Calculated properties

compound; case; functional; remark; q_IAO(Zn) in the ground state [e]
amorphous Al2O3 film on amorphous InGaZn4O7; "Zn atom (bonded to 3 O at 1.92 to 2.04 Å and 1 S at 2.26 Å; bonded to the added S; 1.6 Å into the amorphous InGaZn4O7 from the interface) at an O vacancy with added S (charge 0; 0.1 Å into the amorphous Al2O3 from the interface) in a stack"; HSE; "one small model of the interface; includes a wider rearrangement of the stack"; 1.46